Calculated properties

Sc$_{3}$AsSe$_{2}$(010) in C2/m, no. 12, 5.7 Å film by vdW-DF2 => work function 3.91 eV
IrRhNi$_{2}$Al$_{4}$(11$\bar{2}$0) in R$\bar{3}$m, no. 166, 8.3 Å film by vdW-DF2 => work function 5.03 eV
ScAgAs2, (101) film, about 11 Å thick (on the ordered crystal's own axes), with Cd for the outermost Ag by DFT-LDA => work function 3.59 eV
SrIrBN(100) in P4/nmm, no. 129, 16.9 Å film by HSE => work function 3.69 eV
MgYAl(10$\bar{1}$0) in P6$_{3}$/mmc, no. 194, 17.4 Å film by r2SCAN+SOC => work function 3.55 eV
Ir$_{2}$CoNi, (100)-oriented film, about 7 Å thick, with Ru for the outermost Co by r²SCAN (remark: doubtful) => work function 5.19 eV
Pt$_{7}$Cu$_{5}$(010) in C2/m, no. 12, 12.1 Å film by HSE => work function 4.92 eV
La$_{2}$SnO(100) in P4/nmm, no. 129, 9.4 Å film by GGA-PBEsol => work function 2.68 eV
ScNiCu(110) in I4mm, no. 107, 6.8 Å film by GGA-PBEsol => work function 3.72 eV
IrSiTe(001) in P2$_{1}$/c, no. 14, 11.6 Å film by HSE => work function 4.64 eV
Ca$_{5}$Ga(110) in P4/mmm, no. 123, 10.6 Å film by r²SCAN => work function 2.84 eV
MnCo$_{2}$Ga$_{3}$(110) in P4/mmm, no. 123, 5.9 Å film by HSE (remark: doubtful) => work function 4.37 eV